First-principles data

compound  space group  case  theory  result
hexagonal lanthanum chloride  -  neutral point defect Va_{Cl}, La-rich limit, 24-atom supercell  r²SCAN  defect formation energy 0.48 eV
BiCuSeO  P4/nmm  Cl substituting for Se, 1 in 8  MACE-MPA-0 (machine-learned potential)  substitution energy -0.71 eV